* Mo (Im-3m), argon atoms randomly occupying molybdenum lattice sites, defect-to-lattice-site ratio 6.0:100: PBEsol typical distance from Ar to the nearest Ar 2.98 Å, typical distance from Ar to the nearest Mo 2.61 Å, typical distance from Mo to the nearest Mo 2.65 Å